Computed values

With HISS, we obtain for the chromium manganese oxide Cr3MnO8 [Cm, monoclinic] a calculated energy gap of 1.5 eV.
With r2SCAN, we obtain for ordered In0.625Ga0.375Sb0.5As0.5 [R3m, rhombohedral] a crystallographic density Dx of 5.507 g/cm^3, a mean nearest-neighbour distance of 2.629 Å, a length of lattice vector a of 4.369 Å, a c lattice constant of 85.91 Å and a mean distance d_avg of the 4 nearest atoms from the Sb site of 2.748 Å.
With HSE06, we obtain for the potassium aluminum telluride KAlTe2 [P42/m, tetragonal] ((001) in-plane biaxial strain of +3%, no out-of-plane cell relaxation) an electron band mass of 0.75 m_e.
With r2SCAN, we obtain for TiPtCo2Si4 [Pm] an E_form of -0.4 eV/atom.
With r²SCAN+D3(BJ), we obtain for AlGaSTeSe [P1, triclinic] (remark: doubtful: it includes the strain energy of another functional's geometry) an energy measured from that of the P1 ordering with an unlike-pair fraction of 71% of 9.294 meV/atom.
Calculations on TiIr4Al3 [P4/mmm] with PET-OMat-S (machine-learned potential) (remark: without LO-TO splitting) yield a highest phonon wavenumber at q = 0 (without LO–TO splitting) of 403 cm⁻¹.
With rVV10, we obtain for C5H4N2O3S2 [P-1, triclinic] (pressure: 4 GPa) (remark: doubtful: the cell isn't fully relaxed) a calculated energy gap of 1.8 eV.
With r2SCAN, we obtain for Au8Ag intermetallic [I4/mmm, tetragonal] a near-Fermi-level density of states (DOS, window half-width ≈ 0.2 eV) of 0.258 states/eV per atom.
Calculations on the iron rhodium silicide Fe2Rh5Si [Pbam, orthorhombic] with optB88-vdW yield a total magnetic moment per atom of 1.1 μB/atom.
Calculations on ordered Ta0.2Nb0.8Ru [P2/m, monoclinic] ([001] axis strained uniaxially by +1.6%) with revTPSS yield a calculated energy gap of 0.0 eV.
With SevenNet-l3i5 (machine-learned potential), we obtain for RbSeO4F [P-1, triclinic] a Voigt–Reuss–Hill shear modulus of 4.75 GPa, a VRH-averaged elastic modulus E of 12.26 GPa, a νH of 0.291, a polycrystalline P-wave velocity of 2.255 km s⁻¹, a transverse sound velocity vt of the polycrystalline aggregate of 1.225 km s⁻¹ and a Debye temperature derived from elastic moduli of 153.7 K.
Calculations on Hf3WS4Se4 [R3m, rhombohedral] with PBEsol yield a near-Fermi-level density of states (DOS, window half-width ≈ 0.4 eV) of 0.368 states/eV per atom.